DFT results

Calculations on In8As7Sb (space group R3) with PBEsol yield a calculated highest occupied to lowest unoccupied eigenvalue gap of 0.024 eV.
Calculations on WTa5Nb (space group Cm) with r2SCAN yield a density of states within about 0.4 eV of the Fermi energy of 1.107 states/eV per atom and a mixing energy relative to WNb6 and WTa6 in the C2/m structure of -4.115 meV atom⁻¹.